First-principles data

SevenNet-0 (machine-learned potential) run on F6Mg2Sn (space group P-62m, #189) finished: elastic stiffness constant C44 = 19.03 GPa, polycrystalline Poisson's ratio ν (Hill average) = 0.329, longitudinal wave velocity of the polycrystalline aggregate = 4.847 km/s, transverse elastic wave velocity in the polycrystal = 2.447 km/s, θD^el = 339.2 K
r2SCAN run on CaSn2Te3 (space group P-3m1, #164), (0001) biaxial strain, ε = +2% finished: average volume per atom = 33.5 Å^3/atom
PET-OMAD-S+D3(BJ) (machine-learned potential) run on C10H10Cl2HgN6O2 (space group P-1, #2), at a pressure of 3 GPa (remark: without LO-TO splitting) finished: highest-frequency Γ mode without LO–TO splitting = 3307 cm-1
r²SCAN+SOC run on Nb2S3Se3V (space group P3m1, #156) finished: magnetic moment per atom = 0.13 μB/atom
rVV10 run on LiNaNb2S4 (space group P-3m1, #164) finished: formation energy = -1.39 eV/atom
SevenNet-l3i5 (machine-learned potential) run on Pt2Se4Te2Zr (space group P3m1, #156) (remark: doubtful: it includes the strain energy of another functional's geometry) finished: formation energy = -0.61 eV/atom
r2SCAN run on As4GeMgSiZn (space group I-4, #82), uniaxial strain ε = +1.2% along [110] finished: calculated Eg^dir = 1.276 eV
PBEsol run on Mg2Pb3Se4Te (space group Imm2) finished: hole effective mass (harmonic mean over directions) = 0.980 m_e